Computed values

formula, space group, system, method, remark, result
La3GaBr3, Pm-3m, r2SCAN structure, HSE06 + Boltzmann transport with a constant mean free path, "not checked against measurements; without dispersion, so weakly bound layers or chains may lie too far apart", "three-axis-averaged transverse orbital Δρ/ρ(0) at Bℓ = 100 T nm (ℓ the mean free path) 1.4 %; three-axis-averaged transverse orbital Δρ/ρ(0) at Bℓ = 1000 T nm (ℓ the mean free path) 41 %; orbital contribution to the longitudinal magnetoresistance at Bλ = 100 T nm, averaged over x, y and z 0.42 %; orbital contribution to the longitudinal magnetoresistance at Bλ = 1000 T nm, averaged over x, y and z 4.5 %"
CH3C(O)CHC(CH2)O* dissociation to CH2C(O)CHC(CH2)O* + H* at the (10-11) surface of ruthenium, -, -, optB88-vdW//rev-vdW-DF2, the same calculation in rev-vdW-DF2 missed its lab check, activation barrier relative to the adsorbed reactant 0.36 eV
oxygen vacancy (V_O) in amorphous InGaZnO4 quenched at 270 K/ps, -, "average over 3 sites with 2 In + 2 Zn around the O site, E_F at the CBM, relative to ½O2", HSE06, a learned potential made the glass; not checked against measurements, "defect formation energy, q = +2 3.09 eV"
amorphous SiO2 surface bearing 4.1 OH groups per nm², -, "reaction O-H* + TiCl4 → O-TiCl3* + HCl at a full inhibitor layer of bis(dimethylamino)dimethylsilane (bound by SiMe2(NMe2)2 + H* → SiC4H12N* + C2H7N; 2.1 per nm²), surface cell area 1.45 nm²", HSE06-D3(BJ)//r²SCAN+rVV10, not checked against measurements; one patch of a glass that a learned potential made; the slab has a lower form, "ΔE‡ relative to the separated reactants -0.02 eV; ΔE‡ (from the adsorbed state) 0.63 eV; E(adsorbed products) − E(separated reactants) -0.25 eV; reaction energy to the fully separated products, referenced to the separated reactants -0.20 eV"
the reaction Ti(CH3CH(CH3)O)2* → Ti(CH3CH(CH3)O)* + CH3CH(CH3)O* on Si-terminated C54-TiSi2(111), -, -, harmonic transition-state theory on r²SCAN+rVV10//rev-vdW-DF2, the same calculation in rev-vdW-DF2 missed its lab check on barriers, "decadic logarithm of the forward rate coefficient in s⁻¹ at 200 °C 8.9; decadic logarithm of the forward rate coefficient in s⁻¹ at 300 °C 9.5; decadic logarithm of the forward rate coefficient in s⁻¹ at 400 °C 10.0; log10 of the reverse rate constant in s⁻¹ at 300 °C, per site at unit coverages 9.8"
wurtzite gallium mononitride, No. 186, "migration of the La(Ga)–V(Ga) pair, path: the lowest for long-range travel within one plane, charge -3", r2SCAN, not checked against measurements, migration barrier E_m 2.73 eV
otherwise Cl-covered Si(001)-2×1, -, "reaction CH3* + H* → CH4(g) (recombinative desorption) at the two atoms of one dimer (Si-CH3 and Si-H), 2.36 nm² cell", transition-state theory on HSE06-D3(BJ)//r²SCAN+rVV10 with a CCSD(T) cluster correction, r2SCAN+rVV10 missed its lab check on barriers; the reference surface relaxed to a lower form, "log₁₀ k at 400 °C (barrier crossing, k in s⁻¹) -8.7; log₁₀ k at 600 °C (barrier crossing, k in s⁻¹) -3.5; log₁₀ k at 800 °C (barrier crossing, k in s⁻¹) -0.2; log₁₀ k at 1000 °C (barrier crossing, k in s⁻¹) 2.0"
a free-standing (101) film of 8 cation layers cut from polar orthorhombic (Pca21) HfO2, -, "polar axis c, with 3 × (O added as a peroxide) on each face per 36 Å² cell", r²SCAN+rVV10, not checked against measurements; it may have no barrier to the lower form; only metastable, "average Bader charge on the cations of cation plane 7, counting from the surface with positive polarization charge 2.64 e; average Bader charge on the cations of cation plane 8, counting from the surface with positive polarization charge 2.62 e"
gaseous AlMe2I, -, name: iododimethylaluminium, ωB97M-V//ωB97X-D3(BJ), -, vertical IE 9.38 eV; adiabatic ionization potential 8.99 eV
gas-phase ligand exchange Si(CH3)3(N(CH3)2) + SiH2Cl2 → SiCl(CH3)3 + SiH2ClN(CH3)2, -, -, PBE0-D3(BJ)//ωB97X-D3(BJ), not checked against measurements, reaction enthalpy ΔH_r (298 K) -36.9 kJ/mol
gaseous SiCpF3⁻, -, "doublet, anion of: (cyclopentadienyl)trifluorosilane", ωB97X-D3(BJ), the ion is at best metastable, ZPE correction 2.464 eV
β-Si3N4, P63/m, "P on Si's site next to interstitial H, charge -1, spin 1/2, about C1 symmetry, nucleus: P with 2 N at 1.74 to 1.76 Å, part of the defect and with the most spin", r²SCAN on HSE06 geometries, this charge is never the stable one; the isotropic part lacks core polarization, isotropic ³¹P hyperfine coupling constant 423 MHz; ³¹P anisotropic hyperfine coupling constant b (A∥ = a + 2b) 270 MHz
SiC, F-43m, "perfect screw dislocation, Burgers vector 1/2⟨110⟩, line along ⟨110⟩, core structure: glide set, reconstructed with a double period, dipole array with cores 15 Å apart", dielectric-dependent r²SCAN hybrid on r²SCAN geometries, "the same calculation in r2SCAN missed its lab check; the lowest core is split in two, so its energy depends on the cell", dislocation core energy difference from the r2SCAN lowest-energy core reconstruction 0.059 eV/Å
bare Pt(111) slab, -, "one impact of a neutral 6.8 eV Xe atom, polar angle of incidence 30°, impact parameters of 0.85 Å and 1.93 Å with respect to two first-layer Pt atoms, surface temperature 0 K, depth counted downward from the top host atom", r²SCAN molecular dynamics, "one trajectory, not a mean", projectile kinetic energy E_k at time 160.5 fs 2.16 eV; projectile kinetic energy E_k at time 196.5 fs 2.58 eV; projectile kinetic energy E_k at time 232.5 fs 2.62 eV; projectile kinetic energy E_k at time 268.5 fs 2.57 eV; projectile kinetic energy E_k at time 304.5 fs 2.53 eV
transition state of the gas-phase reaction Hf(CH3O)(MeCp)2(CH3) + Si(NH2)4 → Hf(NHSi(NH2)3)(CH3O)(MeCp)(CH3) + MeCpH, -, singlet path; second reactant: a molecular model of an amino group; surface modeled: silicon nitride; MeCpH: 1-methylcyclopentadiene, ωB97X-D3(BJ), "another of the model's groups binds in the highest saddle, which may lie too low", unsigned imaginary frequency ν_i 1483 1/cm; additional inter-reactant Hf–N bond distance 2.42 Å; Mayer bond order of the additional Hf–N bond between the two reactants 0.40; total Hirshfeld charge of the reactant 1 fragment -0.16 e
Al(111) + 14.5 H/nm² (adsorbed on the bare surface), -, 0.83 nm² supercell, r²SCAN+rVV10, "a rebuilt layer, which a real surface needn't reach", "⟨q_Bader⟩ before modification, lifted surface Al bonded to 4 added H 0.01 e; mean Bader charge on the modified surface, lifted Al bonded to 4 added H 2.29 e; pre-modification mean bond distance of intact back bonds to Al for lifted surface Al coordinated by 4 added H 2.820 Å; post-modification mean bond distance of intact back bonds to Al for lifted surface Al coordinated by 4 added H 3.046 Å"
an isolated pair of neutral Kr and Hg atoms, -, lowest electronic state found, scalar-relativistic r²SCAN, -, highest occupied one-electron energy level at an internuclear separation of 2.4 Å -5.64 eV; highest occupied one-electron energy level at an internuclear separation of 2.6 Å -6.03 eV; highest occupied one-electron energy level at an internuclear separation of 2.8 Å -6.34 eV; highest occupied one-electron energy level at an internuclear separation of 3 Å -6.56 eV; highest occupied one-electron energy level at an internuclear separation of 3.25 Å -6.75 eV; highest occupied one-electron energy level at an internuclear separation of 3.5 Å -6.87 eV
anatase-phase TiO2 in which 1 Dy and 1 Ta replace Ti atoms in a cell of 8 formula units, -, "T = 0 K, single domain, strain fixed at the zero-stress geometry, most favorable configuration found, SG Cm, ideal anatase cell axes, a ≤ b", LDA, "the same calculation in r2SCAN+rVV10 missed its lab check; functionals disagree on whether it's polar; the cell is polar, so this may be a frozen ferroelectric's response", ε_r along b between E = −1 and +1 MV/cm 78.3; induced dipole moment per unit volume along b in a 1 MV/cm field 6.84 μC cm⁻²; b-axis energy storage density (ESD) at 1 MV/cm 2.89 J/cm³
the gas-phase dissociative ionization e⁻ + Ge(OH)(acac) → Ge(OH)⁺ + acac + 2 e⁻, -, acac: acetylacetonato, PBE0-D3(BJ)//ωB97X-D3(BJ), not checked against measurements, thermochemical onset at 0 K 10.91 eV
reaction ScCl3(OH2)(g) + e⁻ → ScCl3⁻(g) + H2O(g), -, -, PBE0-D3(BJ)//ωB97X-D3(BJ), not checked against measurements, thermochemical onset at 0 K -0.66 eV
amorphous InGaO_x (In/Ga = 1/2), -, "O atom (bonded to 2 In and 1 Ga; 3.13 Å from the defect) at interstitial H (charge -1; as a hydroxyl; nearest metals Ga at 2.4 Å, In at 2.5 Å, In at 2.8 Å, Ga at 2.9 Å and Ga at 3.0 Å)", LAK on r²SCAN geometries, "such values missed their lab check; a learned potential made the glass; it may ionize in a larger cell; metals trap two of the electrons, and in HSE06 such forms are almost never as stable as charge +1", C_Q(¹⁷O) 4.67 MHz
gaseous Ti(SH)⁻, -, "triplet, anion of: (sulfanyl)titanium", ωB97X-D3(BJ), -, ZPE correction 0.210 eV
anosovite-type tritantalum pentanitride, -, "molybdenum dopant on a tantalum site, 8f site, 6-fold N coordination, ⟨d⟩ = 2.09 Å", HSE06, less sure for a partly filled d or f shell, transition level ε(1+/0) measured from the VBM 1.67 eV; transition level ε(1+/0) measured down from the CBM 0.61 eV; transition level ε(0/1-) measured from the VBM 1.95 eV; transition level ε(0/1-) measured down from the CBM 0.32 eV
gaseous AlEt2⁻, -, "singlet, anion of: diethylaluminium", ωB97X-D3(BJ), -, center-to-ligand Al-C separation 2.049 Å; angle between two Al–C bonds 97 °
zinc-blende GeSi, F-43m, "Au on Si's site, in the growth that favours it most, with chemical potentials relative to the elements of -0.02 eV for Au and 0 eV for Si", r²SCAN with HSE06 band edges, the defect may not keep this charge in a larger cell; not checked against measurements, energy of formation for net charge -2 with the electron chemical potential at the VBM 3.72 eV
oxygen-deficient Al-doped rutile TiO2 (2 Ti-site Al and 1 O vacancy in 8 f.u.), -, "most energetically favorable configuration examined, (110) film with +2% biaxial misfit strain, symmetry Cm, ideal rutile parent-cell axes a ≤ b", PBEsol on r²SCAN+rVV10 geometries, not checked against measurements, a-axis Born effective charge averaged over the O atoms -2.57 e; mean O BEC along b -2.57 e; site-averaged BEC of O along c -2.95 e
Al(C2H5)2F on Al/Rh-terminated RhAl(110), -, -, r²SCAN+rVV10//rev-vdW-DF2, the same calculation in rev-vdW-DF2 missed its lab check, "adsorbate binding energy (negative = attractive) -2.22 eV; reaction energy to form it from solid aluminum and gaseous CH4, HF and H2 -0.40 eV"
amorphous form of In2O3, -, "In atom (bonded to 6 O; 2.62 Å from the defect) at interstitial H (charge +1; as a hydroxyl; nearest metals In at 2.6 Å, In at 2.6 Å, In at 2.9 Å, In at 3.0 Å and In at 3.2 Å)", LAK on r²SCAN geometries, "such values missed their lab check, which had only other elements; a learned potential made the glass", ¹¹⁵In NMR quadrupolar coupling parameter C_Q -215 MHz
MeSH adsorbed on bare Rh(111), -, "coverage 1.01 per nm², intact", r²SCAN+rVV10, "this method missed its lab check; at best metastable, as a reacted form is lower in r2SCAN+rVV10", "electronic adsorption energy ΔE_ads, exothermic negative -1.67 eV"
O + Bi system (two neutral atoms in free space), -, "ΔE = E_pair − ΣE_atom, lowest electronic state identified", scalar-relativistic ωB97M-V, not checked against measurements, V(r = 0.5 Å) 1065.9 eV; V(r = 0.6 Å) 598.2 eV; V(r = 0.7 Å) 350.9 eV; V(r = 0.8 Å) 213.5 eV
clean (0001) facet of α-Al2O3, -, "reaction Al(dmae)* + Hdmae(g) → Al(dmae)2* + H* (on O) (dmae = 2-dimethylaminoethoxide) at a top Al atom (originally bonded to 3 O), 1.37 nm² supercell", HSE06-D3(BJ)//r²SCAN+rVV10, not checked against measurements; crowded by its periodic images, reaction energy of the ligand's uptake -3.41 eV
amorphous oxide with a metal composition of In:Ga:Zn = 3:2:1, -, "Ga atom (neighbours O at 1.84, 1.87 and 1.87 Å; nearest metal Ga at 3.17 Å; 1.9 Å from the defect) with the most spin in its sphere at an O vacancy (charge +1; the missing O was bonded to 1 In, 1 Ga and 1 Zn; nearest metals Ga at 1.9 Å, Zn at 2.5 Å, In at 2.6 Å, In at 3.1 Å and Ga at 3.4 Å)", r2SCAN, a learned potential made the glass; it may ionize in a larger cell; this form is never the stable one in HSE06, s-projected atomic spin population (PAW sphere) 0.128 electrons; p component of the local spin magnetization in the PAW sphere 0.112 electrons; on-site d spin population (PAW sphere) 0.003 electrons